{"compound": "CsLa2Te2F3", "space_group": "R-3m", "method": "r2SCAN", "average volume per atom [Å³ per atom]": 26.2}
{"compound": "tetragonal MgNPTh", "space_group": "No. 129", "method": "HSE06", "average volume per atom [Å³ per atom]": 19.2}
{"compound": "monoclinic GePt31S32", "space_group": "No. 8", "method": "r²SCANh", "average volume per atom [Å³ per atom]": 18.7}
{"compound": "Mg2Sc2Sn2O9", "space_group": "P-3c1", "method": "r2SCAN", "average volume per atom [Å³ per atom]": 11.5}
{"compound": "TlBi2In3S9", "space_group": "P21/m", "method": "r2SCAN", "average volume per atom [Å³ per atom]": 24.6}
{"compound": "Sm(SeO4)(OH)", "space_group": "P-1", "method": "r²SCAN+rVV10", "average volume per atom [Å³ per atom]": 13.7}
{"compound": "orthorhombic Cu3HIr", "space_group": "No. 74", "method": "r2SCAN", "average volume per atom [Å³ per atom]": 10.4}
{"compound": "Sr2NbO4", "space_group": "I4/mmm", "method": "r²SCAN+rVV10", "average volume per atom [Å³ per atom]": 14.5}
{"compound": "tetragonal GaIr4Nb3", "space_group": "No. 139", "method": "BEEF-vdW", "average volume per atom [Å³ per atom]": 15.9}
{"compound": "cubic Ca3Pb13Pd4", "space_group": "No. 223", "method": "r2SCAN", "average volume per atom [Å³ per atom]": 26.7}
{"compound": "Ta6NiPd", "space_group": "Pm-3", "method": "r2SCAN", "average volume per atom [Å³ per atom]": 16.8}
{"compound": "triclinic Ag15CdGdGe7Hg8Se16Te16", "space_group": "No. 1", "method": "r²SCAN+rVV10", "average volume per atom [Å³ per atom]": 28.3}